r²SCAN run on Pb4S7O (P1) (remark: doubtful: the cell and its end members may not have kept one structure) finished: energy relative to the composition-weighted average of PbO2 and PbS2 in their Pbcn forms = -6.093 meV/atom
LDA run on Pb4S3O5 (P1) (remark: doubtful: the cell and its end members may not have kept one structure) finished: energy relative to the composition-weighted average of PbO2 and PbS2 in their Pbcn forms = 236.6 meV/atom